{"formula": "Cs2KNaOI2", "sg": "Immm", "xc": "MACE-MPA-0 (machine-learned potential)", "remark": "doubtful: the cell and its end members may not have kept one structure", "ΔH_mix relative to Cs2K2OI2 (I4/mmm) and Cs2Na2OI2 (I4/mmm) [meV/atom]": 1.148}